Simulation summary

Task: estimate the HSE06 result for an O vacancy with 2 N in place of 2 O beside it near the interface of orthorhombic Hf0.5Zr0.5O2(100) on amorphous Al2O3 (0.7 Å into the amorphous Al2O3 from interface 1) (remark: one site in one model; shallow levels aren't counted).
Answer: preferred charge state with E_F at the top of the valence band of orthorhombic Hf0.5Zr0.5O2 2 e and favoured charge state with the Fermi level at the conduction band edge of orthorhombic Hf0.5Zr0.5O2 -2 e

Task: estimate the HSE06 result for interstitial H near the interface of orthorhombic Hf0.5Zr0.5O2(100) on amorphous SiO2 (2.3 Å into the orthorhombic Hf0.5Zr0.5O2 from interface 1, bonded to 1 O at charge +1, bonded to 1 Si at charge -1) (remark: one site in one model; shallow levels aren't counted; its depth differs with its charge).
Answer: preferred charge state with E_F at the top of the valence band of orthorhombic Hf0.5Zr0.5O2 1 e and favoured charge state with the Fermi level at the conduction band edge of orthorhombic Hf0.5Zr0.5O2 -1 e